Computed values

Crystal & Symmetry & System & Theory & Remark & Result \\
\hline
rearranged form of amorphous Si3N4 with NH2 and NH & - & one impact of a neutral 35 eV Ar atom, incident along the normal, on a line that passes 1.12 Å from N 4.2 Å below the top and 0.41 Å from Si 5.2 Å below the top, slab at 0 K, depths below the host's highest atom, negative above it & r²SCAN molecular dynamics & one trajectory, not a mean; a learned potential made the glass & projectile kinetic energy at 256.9 fs 3.07 eV \\
alpha-AlF$_3$ (01$\bar{1}$2), 6-fold coordinated site & - & ligand transfer F* + BBr3 → Br* + BFBr2, which hands Br to a top Al atom (originally bonded to 6 F), cell area 1.92 nm² & rev-vdW-DF2//r²SCAN+rVV10 & not checked against measurements & ΔE$_{ads}$ before reaction (negative if bound) -0.84 eV; ΔE$_{rxn}$ (separated reactants → separated products) -0.26 eV; energy of reaction from the isolated reactants to the adsorbed products, without desorption -1.05 eV; desorption energy (E$_{des}$) of the gas-phase product 0.80 eV \\
amorphous In-Ga oxide (In:Ga = 1:2) & - & O atom (bonded to 3 Ga; 3.08 Å from the defect) at an O vacancy (charge +2; the missing O was bonded to 1 In and 2 Ga; nearest metals In at 2.4 Å, Ga at 2.5 Å, Ga at 2.6 Å, Ga at 2.8 Å and Ga at 3.2 Å) & DFT (r2SCAN) & such values missed their lab check; a learned potential made the glass; includes a lasting rearrangement of the glass & C_Q(¹⁷O) 5.77 MHz; EFG asymmetry parameter η 0.18 \\
Ti vacancy in a stack of monoclinic HfO2(010) between TiN(001) electrodes with 7.5 more O per nm² & - & electrode site coordinated to 6 N, 4.4 Å in from interface 1, density per area 9.4×10¹³ cm⁻² & DFT (r2SCAN) & one site in one model; only its sign was checked against measurements & change in electron barrier height, ΔΦ$_B$,n (positive = higher EWF) 0.03 eV \\
amorphous In-Zn-O with In:Zn = 2:1 & - & O atom (bonded to 1 In and 3 Zn; 3.63 Å from the defect) at an O vacancy (charge +2; the missing O was bonded to 2 In and 1 Zn; nearest metals Zn at 1.5 Å, In at 2.1 Å, Zn at 2.7 Å, In at 2.9 Å and Zn at 3.1 Å) & HSE06 on r²SCAN geometries & such values missed their lab check; a learned potential made the glass & C_Q(¹⁷O) -2.31 MHz \\
a 4-atom Nb cluster on hydroxylated α-Al2O3(0001), with 15.3 bridging OH per nm² & - & lowest form found, unreacted with the surface & HSE06+D3(BJ)//r²SCAN+rVV10 & the same calculation in r2SCAN+rVV10 missed its lab check; may include a change of the surface itself; rests on an intact structure that is metastable against reacting with the surface & binding energy per atom relative to isolated adatoms (positive = bound) 2.05 eV; per-atom atomisation energy of the adsorbed cluster into gas-phase atoms, leaving the clean slab 3.61 eV; fragmentation energy into adsorbed clusters of 2 and 2 atoms 3.12 eV \\
4H-SiC(000$\bar{1}$) with single-bilayer steps and hydrogen passivation everywhere but the reaction site & - & reaction Si2H6(g) → SiH3* + SiH3* (dissociative adsorption; SiH3 goes to the C atom and SiH3 to the Si atom) at an atom of a step's edge and the lower terrace's nearest (bare Si and bare C), surface supercell of 2.62 nm² & RPBE//r²SCAN+rVV10 & not checked against measurements & adsorption energy of the reactant before it reacts (negative values mean binding) 0.10 eV; E$_{rxn}$ (product vs. separated reactants) -1.14 eV \\
Si(100)(2×1)-Cl, one Cl atop each dimer atom & - & etch step (*Si)2(*SiCl)SiCl + Cl(g) → (*Si)(*SiCl)SiCl2 + *Si• (Cl• breaking the Si-Si back bond), cell area 1.18 nm² & HSE06-D3(BJ)//r²SCAN+rVV10 with a ωB97M-V cluster correction & not checked against measurements; without the halogen atom's spin-orbit coupling & ΔE$_{ads}$ before reaction (negative if bound) -0.11 eV; product energy with respect to the separated reactants -1.34 eV \\
hafnon (HfSiO$_4$) & - & v$_\text{O}$-B$_\text{Si}$ complex, charge 0, spin 1/2, about Cs symmetry, nucleus: Hf with 7 O at 2.10 to 2.26 Å, with the most spin & DD-PBE0 on HSE06 geometries & hardly checked against measurements for such a metal; the orbital term is left out, and may be large; the isotropic part lacks core polarization & A$_{iso}$(¹⁷⁷Hf) 174 MHz; ¹⁷⁷Hf dipolar HFC A$_{dip}$ (A∥ = A$_{iso}$ + 2A_dip) 14.2 MHz \\
Sb2Te3 & - & recoiling Te atom, tetradymite structure, bonded to 6 Sb, 140-atom cell at 0 K, at r2SCAN+rVV10's lattice, kicked about 3° off [11-20], 45° from pointing at a bonded neighbour, on a line that passes 0.2 Å from the Te atom 4.3 Å ahead, one trajectory after a recoil of 22.6 eV & r²SCAN molecular dynamics & - & recoil atom displacement after 882.11 fs 4.06 angstrom; recoil atom displacement after 1324.61 fs 4.06 angstrom \\
amorphous Ga-Zn-O with Ga:Zn = 5:1 & - & O atom (neighbours Ga at 1.81 Å (which has 4 O), Ga at 1.93 Å (5 O), Ga at 1.95 Å (5 O)), defect-free, melt-quenched sample 2, broadened by 1 eV, energy scale aligned to the experimental peak of ZnO & r²SCAN with half a core hole & not checked against measurements; a learned potential made the glass & O K-edge absorption cross section at the 1st of 4 peaks 1.21 Mb; O K-edge XANES peak height (absolute cross section, 2nd of 4 peaks) 1.13 Mb; O K-edge absorption cross section at the 3rd of 4 peaks 0.85 Mb; σ$_{abs}$ at the 4th of 4 O K-edge maxima 0.50 Mb \\
gaseous B(NMe2)2 & - & name: bis(dimethylamido)boron & binary-encounter-Bethe (BEB) theory on G0W0 levels//ωB97X-D3(BJ) & not checked against measurements & total ionisation cross section σ$_{ion}$ for 50 eV electrons 18.3 Å²; total ionisation cross section σ$_{ion}$ for 70 eV electrons 19.3 Å²; total ionisation cross section σ$_{ion}$ for 100 eV electrons 18.7 Å²; total ionisation cross section σ$_{ion}$ for 200 eV electrons 14.7 Å²; total ionisation cross section σ$_{ion}$ for 500 eV electrons 8.60 Å²; total ionisation cross section σ$_{ion}$ for 1000 eV electrons 5.20 Å² \\
AlN (P63mc) with C on 6.25% of the Al sites (3.0×10²¹ cm⁻³) & - & periodic array of neutral dopants, at the undoped r2SCAN lattice, site symmetry m, no spin-orbit coupling & HSE06 on r²SCAN geometries & not checked against measurements; one dopant per cell can't show mixed charge states & no. of free carriers per dopant (host conduction or valence band) 0.00 \\
clean Ge(100)-p(2×2) surface with asymmetric dimers & - & F atom (in F2S; bonded to S; one of 2 alike) of reacted SF4 (split into F2S (on Ge) and 2 × F (on Ge)), areal coverage of 0.78 per square nanometer & HSE06 ΔSCF on r²SCAN+rVV10 geometries & not checked against measurements; other products may be lower; less sure, as electrons probably drifted into a level that the hole pulls down & E$_B$(F 1s) minus mean E$_B$ of the 4 F bonded to S in gaseous SF$_4$ -3.06 eV \\
low quartz (SiO$_2$) & - & Na$_\text{i}$-B$_\text{Si}$ complex, charge +1, spin 1/2, about C1 symmetry, nucleus: O with 2 Si at 1.60 to 1.62 Å, 2.5 Å from the atom with the most spin & PBEsol on HSE06 geometries & not fully relaxed & ¹⁷O hyperfine coupling (A$_{xx}$ + A$_{yy}$ + A$_{zz}$)/3 -12.6 MHz; anisotropic part b of the ¹⁷O hyperfine interaction (A∥ = a$_{iso}$ + 2b) -19.2 MHz; ¹⁷O C$_Q$ -4.13 MHz; Voronoi atomic spin population ρ 0.114 electrons \\
free-standing Hf$_{0.5}$Zr$_{0.5}$O$_2$ slab (parent phase: non-polar orthorhombic Pbcn, orientation: (011), cation layers: 8) & - & indexing cell: 4.9 × 5.7 × 5.2 Å, cation order: alternating Hf/Zr planes, H$_2$O coverage: 3 per 38 Å² cell on each face & r²SCAN+rVV10 & not checked against measurements & E$_{form}$ from bulk monoclinic P21/c and free molecular H$_2$O at 0 K 95.2 meV per cation; E(parent bulk) − E(monoclinic P21/c bulk) 131.9 meV per cation \\
Ir(hfac)(CO)2 adsorbed on Ir(100) & - & hfac: hexafluoroacetylacetonate & rev-vdW-DF2 & - & longest carbon-carbon bond length in the adsorbate 1.56 angstrom; maximum C–F bond distance in the adsorbate 1.36 angstrom \\
TiN & No. 225 & unsupported (100) film with a thickness of 1.06 nm, made, 5-atomic-layer slab, ordered H adsorption on the top side at a coverage of 5.6 × 10¹⁴ atoms/cm², conduction along [011] at 300 K & RPBE on rescaled r²SCAN geometries & not checked against measurements & conductance per unit width in the ballistic limit (Fermi energy shifted by -0.2 eV) 13.1 G₀/nm; conductance per unit width in the ballistic limit (Fermi energy shifted by -0.1 eV) 14.1 G₀/nm; conductance per unit width in the ballistic limit (Fermi energy shifted by +0.1 eV) 16.5 G₀/nm; conductance per unit width in the ballistic limit (Fermi energy shifted by +0.2 eV) 16.8 G₀/nm \\
SiH$_2$Br$_2$* → SiH$_2$Br* + Br* on Si-terminated ZrSi$_2$(021) (c < a < b) & - & - & harmonic transition-state theory on RPBE//rev-vdW-DF2 & the saddle is mainly another motion than the bond's breaking; the reactant is unbound in this method, so this means little & 200 °C forward rate constant, log10(k/s⁻¹) 9.1; 300 °C forward rate constant, log10(k/s⁻¹) 9.7; 400 °C forward rate constant, log10(k/s⁻¹) 10.1 \\
zinc blende GaAs & - & Au$_\text{i}$, spin magnetic moments of 1 and 0 μB in charge states 0 and -1, respectively, metastable in charge state -1 & DFT (r2SCAN) & one charge is never the lowest (negative U); this method missed its lab check & ε(0/-) − E$_v$ 0.87 eV; E$_c$ − ε(0/-) 0.09 eV \\
an extra C atom in amorphous W36Si14N50 & - & mean over cells, no tunneling & PBEsol + harmonic transition-state theory on rescaled r²SCAN geometries and vibrations & not checked against measurements; a cell of the glass isn't fully settled; the settled glass's own saddles weren't calculated, which makes the barrier unsure; a most stable site has a host atom moved to another place, and a lower one may have been missed; the glass itself settled at a site, which makes this unsure; the glass itself settled at a saddle, which makes this unsure; leaves out a cell with no converged saddle; for H in metallic glasses such barriers are mostly above the measured ones; a learned potential made the glass; may be off by several orders of magnitude & log10 of the diffusion coefficient in m²/s at 25 °C -60.3; log10 of the diffusion coefficient in m²/s at 100 °C -49.5; log10 of the diffusion coefficient in m²/s at 400 °C -30.4 \\
hydroxylated wurtzite ZnO(0001), with 5.6 bridging OH per nm² & - & Zn atom (in HOZn; bonded to O, and to 2 O of the surface) of the adsorbed product of the step O-ZnEt* + OH → O-Zn(OH)* + Et (earlier: ZnEt2 binds at O-H and loses Et as C2H6), coverage 0.92 per nm² & PBEsol ΔSCF on r²SCAN+rVV10 geometries & its lab check passed, but had no case like this; the slab has an unscreened polarization field; the slab's own field lowers the top's lines by roughly 0.2 eV against the substrate's; its calibration, in a metal, may not carry over; the product may have lower forms & Zn 2p3/2 core-level binding energy (CLBE, from the surface's pre-adsorption vacuum level, aligned to one measured peak) 1024.94 eV \\
amorphous In-Ga oxide (In:Ga = 2:1) & - & O atom (bonded to 4 In; 3.51 Å from the defect) at an O vacancy holding one H (charge -1; as H on metal; the missing O was bonded to 2 In and 2 Ga; nearest metals In at 1.9 Å, Ga at 2.1 Å, In at 2.2 Å, Ga at 2.3 Å and Ga at 3.4 Å) & HSE06 on r²SCAN geometries & such values missed their lab check; a learned potential made the glass; it may ionize in a larger cell; metals trap two of the electrons, and in HSE06 such forms are almost never as stable as charge +1; includes a lasting rearrangement of the glass & C_Q(¹⁷O) 4.42 MHz \\
C & No. 227 & S$_\text{C}$-Mg$_\text{C}$ complex, charge -1, spin 1/2, about Cs symmetry, nucleus: C with 4 C at 1.54 to 1.55 Å, 3.07 Å from the atom with the most spin & hybrid DFT (HSE06) & this charge is never the stable one; probably depends on the cell's size & principal ¹³C hyperfine coupling constant of smallest magnitude 33.9 MHz; intermediate-magnitude principal value of the ¹³C hyperfine tensor 34.4 MHz; largest-magnitude principal value of the ¹³C hyperfine tensor 36.7 MHz; core spin-polarisation contribution to the ¹³C Fermi contact term 0.48 MHz \\
CoAl & Pm-3m & Br trapped at a vacancy of Co, Br next to 8 Al and 6 Co, including the vacancy's formation, Br taken from HBr with release of H2, removed Co referred to the pure element & DFT (r2SCAN) & not checked against measurements; run without spin, though r2SCAN would give the crystal moments & E$_{sol}$ (no ZPE) 6.70 eV; ZPE-corrected solution energy 6.70 eV \\
polar orthorhombic (Pca21) ZrO2 with Y on 9.38% of the cation sites and V on 9.38% of the cation sites & - & stress-free, one quasi-random Zr26Y3V3O64 cell, uniform polarization reversal with oxygen crossing the cation planes, through Pbcm & r²SCAN+rVV10 & the polar phase is strongly distorted & mean anion displacement between the two polarization states, relative to the cations 0.874 angstrom; anion effective charge Z$_{eff}$ averaged over its displacement -2.01 e \\
the aqueous half-reaction [Ru(C6H5O7)(H2O)3] + e⁻ ⇌ [Ru(C6H5O7)(H2O)3]⁻ & - & ligand, in any protonation state: citrate & PBE0-D3(BJ)/SMD//B3LYP-D4 with 12 explicit outer waters & the method's mean absolute error on like measurements is 0.19 V; a structure keeps a stray imaginary mode & standard electrode potential vs SHE -0.33 V \\
adsorbate-free Cu(111) & - & S atom (bonded to 2 C, and to 2 Cu of the surface) of intact adsorbed Et2S, areal coverage of 1.14 per square nanometer & r²SCAN ΔSCF on r²SCAN+rVV10 geometries & its lab check passed, but had no case like this & S 2p3/2 core-level binding energy relative to E$_F$ (calibrated against one experimental peak) 163.69 eV \\
AlH(CH3) adsorbed on Al-terminated γ-TiAl(110) precovered with 17.5 Al per nm² & - & A = 1.37 nm² & r²SCAN+rVV10//rev-vdW-DF2 & the same calculation in rev-vdW-DF2 missed its lab check on clean surfaces; the slab's lower magnetic state isn't used & formation energy relative to Al(s) and CH$_4$(g) 0.15 eV; change in adsorption energy relative to the clean surface (positive = weaker binding) 0.52 eV \\
amorphous-phase CaMgSi$_2$O$_6$ & - & reaction Si-O + NH3 → Si-NH2 + H-O of one molecule with one Si-O bond, one 1.65 Å bond screened for low product energy, nearest neighbours 4 O for the attacked Si and 1 Si plus 2 Mg for the leaving O, whose remaining bonds lie 113° and 125° from this one & rev-vdW-DF2 on r²SCAN+rVV10 geometries & the same calculation in r2SCAN+rVV10 missed its lab check on reaction energies; a learned potential made the glass; other bonds change too; the search is unsure in glasses with a metal & ΔE$_r$ with respect to the isolated gas molecule and the empty glass host (exothermic if < 0) 0.15 eV \\
layered hexagonal AlN (layers constrained to be planar) doped with 12.5% Mg on the cation sublattice and charge-compensated by 4.17% vacancies on the N sublattice & - & zero external stress, random alloy modelled by one Al$_{42}$Mg$_6$N$_{46}$ SQS & DFT (r2SCAN) & not checked against measurements & a 3.337 angstrom; lattice parameter c 4.156 angstrom \\
antipolar orthorhombic (Pbca) ZrO2 with Mg on 3.12% of the cation sites and Mo on 3.12% of the cation sites & - & stress-free, one quasi-random Zr30MgMoO64 cell & HSE06 on r²SCAN+rVV10 geometries & not checked against measurements & computed band gap (counting any defect levels) 3.19 eV \\